DFT results

Task: estimate the PBE0-D3(BJ)//ωB97X-D3(BJ) result for the gas-phase dissociation ZrF4(NMe3) → ZrF3(NMe3) + F (remark: not checked against measurements).
Answer: bond cleavage energy at 0 K 6.61 eV

Q: What does PBE0-D3(BJ)//ωB97X-D3(BJ) give for the gas-phase dissociation Al(C5Me5)Me2 → Al(C5Me5)Me + CH3 (remark: not checked against measurements)?
A: The bond cleavage energy at 0 K is 3.14 eV.

Q: What does ωB97M-V//ωB97X-D3(BJ) give for the gas-phase dissociation GaHBr2 → GaBr2 + H (remark: not checked against measurements)?
A: The bond cleavage energy at 0 K is 3.16 eV.

Q: What does B2GP-PLYP-D3(BJ)//ωB97X-D3(BJ) give for the gas-phase dissociation Ru(CO)2(NH3) → Ru(CO)(NH3) + CO (remark: not checked against measurements)?
A: The bond cleavage energy at 0 K is 2.35 eV.

Q: What does r2SCAN-D4//ωB97X-D3(BJ) give for cleavage of the SO–OH bond in gas-phase SO(OH) (remark: not checked against measurements)?
A: The bond cleavage energy at 0 K is 2.81 eV.

Q: What does CCSD(T)//ωB97X-D3(BJ) give for the gas-phase dissociation BMe2Et → BMe2 + C2H5 (remark: not checked against measurements)?
A: The bond cleavage energy at 0 K is 4.26 eV.

Task: estimate the CCSD(T)//ωB97X-D3(BJ) result for the gas-phase dissociation AlF2(NH2) → AlF(NH2) + F (remark: not checked against measurements).
Answer: bond cleavage energy at 0 K 6.82 eV

Task: estimate the PBE0-D3(BJ)//ωB97X-D3(BJ) result for the gas-phase dissociation Ni(CO)3(py) → Ni(CO)3 + pyridine (py: pyridine) (remark: not checked against measurements).
Answer: bond cleavage energy at 0 K 0.72 eV

Q: What does r2SCAN-D4//ωB97X-D3(BJ) give for H atom loss from gaseous SiH₂ClI to form SiHClI (remark: not checked against measurements)?
A: The bond cleavage energy at 0 K is 3.57 eV.

Task: estimate the r2SCAN-D4//ωB97X-D3(BJ) result for the gas-phase dissociation RuCpMe(CO)2 → RuCp(CO)2 + CH3 (remark: not checked against measurements).
Answer: bond cleavage energy at 0 K 2.17 eV

Q: What does r2SCAN-D4//ωB97X-D3(BJ) give for the gas-phase dissociation Ru(O)H → RuO + H (remark: not checked against measurements)?
A: The bond cleavage energy at 0 K is 2.81 eV.

Q: What does B2GP-PLYP-D3(BJ)//ωB97X-D3(BJ) give for O atom loss from gaseous SeO₂ to form SeO (remark: not checked against measurements)?
A: The bond cleavage energy at 0 K is 4.08 eV.

Q: What does PBE0-D3(BJ)//ωB97X-D3(BJ) give for the gas-phase dissociation Ge(allyl)Me3 → GeMe3 + allyl (remark: not checked against measurements)?
A: The bond cleavage energy at 0 K is 2.66 eV.

Q: What does PBE0-D3(BJ)//ωB97X-D3(BJ) give for the gas-phase dissociation In(tBu)2 → In(tBu) + tBu (remark: not checked against measurements)?
A: The bond cleavage energy at 0 K is 0.65 eV.

Task: estimate the ωB97M-V//ωB97X-D3(BJ) result for cleavage of the Mg(NH₂)–NH₂ bond in gas-phase Mg(NH₂)₂ (remark: not checked against measurements).
Answer: bond cleavage energy at 0 K 3.68 eV

Task: estimate the ωB97M-V//ωB97X-D3(BJ) result for C atom loss from gaseous HNC to form NH (parent molecule: hydrogen isocyanide) (remark: not checked against measurements).
Answer: bond cleavage energy at 0 K 9.13 eV

Task: estimate the CCSD(T)//ωB97X-D3(BJ) result for the gas-phase dissociation tBuCl → tBu + Cl (parent molecule: tert-butyl chloride) (remark: not checked against measurements).
Answer: bond cleavage energy at 0 K 3.61 eV

Task: estimate the r2SCAN-D4//ωB97X-D3(BJ) result for the gas-phase dissociation RhCp(CO)2 → Rh(CO)2 + Cp (remark: not checked against measurements).
Answer: bond cleavage energy at 0 K 3.73 eV

Q: What does ωB97M-V//ωB97X-D3(BJ) give for cleavage of the CHF–CH₂ bond in gas-phase C₂H₃F (parent molecule: fluoroethylene) (remark: not checked against measurements)?
A: The bond cleavage energy at 0 K is 6.93 eV.

Q: What does B2GP-PLYP-D3(BJ)//ωB97X-D3(BJ) give for the gas-phase dissociation InH2(NHtBu) → InH(NHtBu) + H (remark: not checked against measurements)?
A: The bond cleavage energy at 0 K is 2.95 eV.

Q: What does PBE0-D3(BJ)//ωB97X-D3(BJ) give for H atom loss from gaseous O₂CH to form CO₂ (parent molecule: the neutral radical of the formato ligand) (remark: not checked against measurements)?
A: The bond cleavage energy at 0 K is -0.45 eV.

Q: What does B2GP-PLYP-D3(BJ)//ωB97X-D3(BJ) give for Cl atom loss from gaseous SnCl₃(OH) to form SnCl₂(OH) (remark: not checked against measurements)?
A: The bond cleavage energy at 0 K is 3.54 eV.

Q: What does CCSD(T)//ωB97X-D3(BJ) give for the gas-phase dissociation PtBr2 → PtBr + Br (remark: not checked against measurements)?
A: The bond cleavage energy at 0 K is 3.09 eV.

Task: estimate the r2SCAN-D4//ωB97X-D3(BJ) result for the gas-phase dissociation Ni(OMe) → Ni + OCH3 (remark: not checked against measurements; an electronic state is unsure).
Answer: bond cleavage energy at 0 K 2.77 eV